## amorphous LaAlO3, reaction Al-O + HCl → Al-Cl + H-O of one molecule with one Al-O bond, at one 1.79 Å bond picked as typical, with the attacked Al bonded to 4 O, and the leaving O to 2 Al and 1 La at angles of 93° and 126° to the bond
r²SCAN on r²SCAN+rVV10 geometries results
remark: the same calculation in r2SCAN+rVV10 missed its lab check on reaction energies; a learned potential made the glass; other bonds change too; the search is unsure in glasses with a metal; the molecule falls apart with no barrier; the attacked bond doesn't fully break
reaction energy relative to the gas-phase molecule and the pristine glass (negative = exothermic): 1.22 eV

## fluorinated bixbyite Y2O3(111), with 9.3 F per nm², etch step *YF3 + *O + HF(g) + HF(g) → *YF3-F + *O-H + HF(g) (HF splitting its H-F bond over YF3 and O, with a second HF as the proton's relay), 1.94 nm² cell
HSE06-D3(BJ)//r²SCAN+rVV10 results
remark: not checked against measurements; an adsorbed atom ends beneath the surface; the surface has many forms, and lower ones may exist
ΔE on going from isolated reactants to isolated products at the preferred site among those tested: -0.62 eV

## MoCl5* + H* → MoCl4* + HCl* step on the (110) facet of tetragonal-phase MoSi2 with Mo/Si termination
optB88-vdW//rev-vdW-DF2 results
remark: this method puts whole depositions too far uphill
ΔE of reaction with adsorbates at infinite separation: 0.68 eV

## reaction Al(iPr-amd)I* → Al(iPr-amd)* + I* on Al/Cu-terminated η2-CuAl(001) (axes b < c < a), iPr-amd: N,N'-diisopropylacetamidinate
optB88-vdW//rev-vdW-DF2 results
remark: this method puts whole depositions too far uphill
ΔE of reaction with adsorbates at infinite separation: 0.57 eV